First-principles data

## RuCoSi4 [P4/mmm]
DFT-LDA results
density of states within about 0.2 eV of the Fermi level: 0.410 states/eV per atom

## GaSb [P4/mmm], constrained to the AlSb lattice
GGA-PBE results
density of states within about 0.2 eV of the Fermi level: 0.529 states/eV per atom
mean Fermi velocity: 12.61 10⁵ m/s

## rutile GeO2 [P42/mnm]
HSE06 hybrid DFT results
theoretical smallest direct gap: 3.182 eV
experiment: band gap 4.68 eV (rutile)

## CdZnO2 [P-6m2], constrained to the MgZnO2 lattice
MS2 results
density of states within about 0.2 eV of the Fermi level: 0.025 states/eV per atom

## Cd4HgSe5 [Imm2]
DFT-LDA results
volume: 27.0 Å³/atom

## Al2BN3 [P3m1], at 4 GPa
GGA-PBE results
hole mass (harmonic mean over directions): 0.845 m_e

## Ta2Ir [I4/mcm]
PET-OMat-S (machine-learned potential) results
remark: without LO-TO splitting
highest zone-center phonon: 247 cm-1

## EuSnO2S [P4/mmm]
MACE-MPA-0 (machine-learned potential) results
shear modulus (Hill average): 52.06 GPa
Young's modulus (Hill average): 131.3 GPa
elastic constant C11: 234.2 GPa
elastic constant C12: 96.43 GPa
elastic constant C13: 39.13 GPa
elastic constant C33: 102.3 GPa

## YInGa2O6 [R3]
GGA-PBEsol results
electron effective mass: 0.27 m_e

## GaIn2AlO6 [R3]
r2SCAN meta-GGA results
electron effective mass: 0.26 m_e

## Pb3HfNb2O9 [Cmmm]
GGA-PBEsol results
density: 9.339 g/cm³
mean distance to the nearest neighbour: 2.181 Å
lattice constant a: 5.787 Å
lattice constant b: 17.12 Å
lattice constant c: 4.056 Å
mean distance from the Nb site to its 6 nearest neighbours: 2.019 Å

## WAs2 [I4/mmm]
GGA-PBE results
density of states within about 0.2 eV of the Fermi level: 0.797 states/eV per atom
mean Fermi velocity: 4.760 10⁵ m/s
elastic constant C11: 129.6 GPa
elastic constant C12: 52.61 GPa
elastic constant C13: 32.58 GPa
elastic constant C33: 33.28 GPa